DFT results

Formula	Symmetry	Functional	Result
C14H11BrN2O4	P-1, no. 2	r2SCAN + SOC	spin splitting of the valence band 0.00 meV; valence-band spin-splitting coefficient α 0.00 eV Å; conduction-electron spin splitting 0.00 meV; spin-splitting parameter α of the conduction band 0.00 eV Å
AgRhO2	P63/mmc	r2SCAN + SOC	spin splitting of the valence band 0.00 meV; valence-band spin-splitting coefficient α 0.00 eV Å; conduction-electron spin splitting 0.00 meV; spin-splitting parameter α of the conduction band 0.00 eV Å
Nb2Te4O13	P-1, no. 2	r2SCAN + SOC	spin splitting of the valence band 0.00 meV; valence-band spin-splitting coefficient α 0.00 eV Å; conduction-electron spin splitting 0.00 meV; spin-splitting parameter α of the conduction band 0.00 eV Å
Pb2CdO2I2	C2/m, no. 12	r2SCAN + SOC	spin splitting of the valence band 0.00 meV; valence-band spin-splitting coefficient α 0.00 eV Å; conduction-electron spin splitting 0.00 meV; spin-splitting parameter α of the conduction band 0.00 eV Å
K4NaCuO2S	P4/mmm, no. 123	r2SCAN + SOC	spin splitting of the valence band 0.00 meV; valence-band spin-splitting coefficient α 0.00 eV Å; conduction-electron spin splitting 0.00 meV; spin-splitting parameter α of the conduction band 0.00 eV Å
Sr2GaSiP	P21/m	r2SCAN + SOC	spin splitting of the valence band 0.00 meV; valence-band spin-splitting coefficient α 0.00 eV Å; conduction-electron spin splitting 0.00 meV; spin-splitting parameter α of the conduction band 0.00 eV Å
Ag2Hg7P8I6	C2/m	r2SCAN + SOC	spin splitting of the valence band 0.00 meV; valence-band spin-splitting coefficient α 0.00 eV Å; conduction-electron spin splitting 0.00 meV; spin-splitting parameter α of the conduction band 0.00 eV Å
La2ZnZrO6	R-3, no. 148	r2SCAN + SOC	spin splitting of the valence band 0.00 meV; valence-band spin-splitting coefficient α 0.00 eV Å; conduction-electron spin splitting 0.00 meV; spin-splitting parameter α of the conduction band 0.00 eV Å
cadmium monoxide	I4/m, no. 87	r2SCAN + SOC	spin splitting of the valence band 0.00 meV; valence-band spin-splitting coefficient α 0.00 eV Å; conduction-electron spin splitting 0.00 meV; spin-splitting parameter α of the conduction band 0.00 eV Å
K3BeCl5	I4/mcm, no. 140	r2SCAN + SOC	spin splitting of the valence band 0.00 meV; valence-band spin-splitting coefficient α 0.00 eV Å; conduction-electron spin splitting 0.00 meV; spin-splitting parameter α of the conduction band 0.00 eV Å
wurtzite gallium(III) antimonide	P63mc, no. 186	r2SCAN + SOC	spin splitting of the valence band 0.00 meV; conduction-electron spin splitting 7 meV; spin-splitting parameter α of the conduction band 0.59 eV Å
Zr6CI12	R-3, no. 148	r2SCAN + SOC	spin splitting of the valence band 0.00 meV; valence-band spin-splitting coefficient α 0.00 eV Å; conduction-electron spin splitting 0.00 meV; spin-splitting parameter α of the conduction band 0.00 eV Å
Cs4CuAgAs2	C2/m, no. 12	r2SCAN + SOC	spin splitting of the valence band 0.00 meV; valence-band spin-splitting coefficient α 0.00 eV Å; conduction-electron spin splitting 0.00 meV; spin-splitting parameter α of the conduction band 0.00 eV Å
LiSrAgGeS4	I-4, no. 82	r2SCAN + SOC	spin splitting of the valence band 0.00 meV; conduction-electron spin splitting 0.00 meV
Ca3Rh2Ge3O12 garnet	-	r2SCAN + SOC	spin splitting of the valence band 0.00 meV; valence-band spin-splitting coefficient α 0.00 eV Å; conduction-electron spin splitting 0.00 meV; spin-splitting parameter α of the conduction band 0.00 eV Å
C12H8CaN2O6	P21/c	r2SCAN + SOC	spin splitting of the valence band 0.00 meV; valence-band spin-splitting coefficient α 0.00 eV Å; conduction-electron spin splitting 0.00 meV; spin-splitting parameter α of the conduction band 0.00 eV Å